Computed values

rhombohedral bismuth scandate in R-3, No. 148 was studied in r2SCAN, where its net magnetic moment equals 0.00 μB/atom.

Within r2SCAN, monoclinic PaSbO4 in C2/c, No. 15 is found to have a mean surface energy of the equilibrium shape of 0.48 J/m², a share of the equilibrium shape on its main form of face of 52 %, a flatness of the equilibrium shape of 1.75, an elongation of the equilibrium shape of 1.04, a sphericity of the equilibrium shape of 0.78 and a formation energy of a 5 nm particle of -2.722 eV per atom.

ZnTe doped to 10^19.43 cm⁻³ with arsenic, grown at 1000 °C in 10^0 bar of hydrogen with the anion chemical potential a fraction 0.3 of the way from the anion-poor to the anion-rich limit, and subsequently annealed at 700 °C was studied in HSE (33% exact exchange) defect energies in mass action, where its log10 of the holes per cm³ equals 19.42 and its log10 of the compensating charge per cm³ equals 17.39.

Ge grown at 840 °C and doped with Ga to 10^20.01 cm⁻³ was studied in HSE (25% exact exchange in Si, 33% in Ge) defect energies with mass action (remark: an upper limit), where its log10 of the compensating charge per cm³ equals 12.

Within PBE, Cl–Si–Si(O)–Cl dimers is found to have a strain and crowding energy of 1.06 eV per dimer and an ionisation energy of 5.71 eV.

Within r²SCAN+rVV10, tetragonal AcPtSn in I4_1md, No. 109 is found to have a formation energy of -1.07 eV/atom.

cubic Cs2NaAlCl6 in Fm-3m, No. 225 was studied in r²SCAN+rVV10, where its formation energy equals -2.19 eV/atom.

hexagonal PtBe (10-11) in P6_3/mmc, No. 194 was studied in PBE, where its work function equals 4.96 eV.

Within r²SCAN+rVV10, orthorhombic CsSiN2H in Pca2_1, No. 29 is found to have a density of 4.38 g/cm³ and a cohesive energy of 4.31 eV/atom.

Within r²SCAN+rVV10, orthorhombic aluminum vanadate in Cmcm, No. 63 is found to have a calculated band gap of 3.54 eV.

Within HSE06, rhombohedral RbPaO3 in R-3m, No. 166 is found to have a calculated band gap of 4.62 eV.

Within our DFT code (PBEsol), Si: silicon with 2 Cu and 1 H added, and 1 Si removed, in charge state +1, structure f951ed is found to have an energy from the start of -1.44 eV.

Within a learned potential, which relaxed it where DFT didn't, monoclinic Ba2InN in C2/m, No. 12 is found to have a volume, as a learned potential alone relaxes it of 31.24 Å³ per atom, a formation energy, as a learned potential alone relaxes it of -0.438 eV per atom and an energy above rivals, as a learned potential alone relaxes it of 106 meV per atom.

the TiC/HfO2/SiO2 heterostructure (t_HfO2 = 2.8 nm, t_SiO2 = 0.6 nm) whose cap, oxygen and contact planes respectively contain 3 Ta, 3 vacant site(s) and 4 vacant site(s) was studied in VASP (PBE), where its threshold voltage equals 0.502 V, its log10 of the gate leakage equals -9.14 A/cm², its channel charge equals 2.49 10¹²/cm² and its effective work function equals 4.72 eV.

Si grown at 1200 °C and doped with In to 10^16 cm⁻³ was studied in HSE (25% exact exchange in Si, 33% in Ge), where its acceptor level equals 0.131 eV.

Within r2SCAN, orthorhombic K2SrBr3Cl in Pnnm, No. 58 is found to have a formation energy of -2.26 eV/atom.